First-principles data

- Mo$_{5}$O$_{12}$F$_{3}$ in P1: HSE calculated lowest direct bandgap 0.29 eV
- K$_{3}$TcO$_{2}$(CN)$_{4}$ in P$\bar{1}$: r2SCAN shifted to the HSE06 gap n(0) 1.71, ion-clamped dielectric constant 2.92, index of refraction at 589 nm 1.75, zero-frequency electronic birefringence Δn(0) 0.189, birefringence (λ = 589 nm) 0.238, Abbe number (ν$_{d}$) 23